ScInGaN3 in P3m1, #156; MACE-MPA-0 (machine-learned potential); frequency of the lowest Γ-point optical mode (negative values denote imaginary frequencies): 86.21 1/cm
Al6Si5 in R-3c; r2SCAN; frequency of the lowest Γ-point optical mode (negative values denote imaginary frequencies): 72.60 1/cm
ordered Ga0.5Al0.5BSb2 in Pmm2, #25; optPBE-vdW; mean atomic volume: 24.3 Å^3/atom
HfSiO4 (hafnium orthosilicate) in I41/a, #88, constrained to the HfGeO4 lattice; HSEsol+SOC; calculated VBM–CBM gap: 6.28 eV; vs experimental value: unstrained HfSiO4 (amorphous): band gap = 6.0 eV